First-principles data

Calculations on a free-standing (010) slab of polar orthorhombic (Pca21) ZrO₂ with 6 cation layers (polar axis along c, 1 O per surface replaced by 2 Cl each, per 27 Å² cell) with HSE06 on r²SCAN+rVV10 geometries (remark: not checked against measurements; the k-mesh can miss a band edge) yield an EA (bulk band edge, mean of both faces) of 4.18 eV.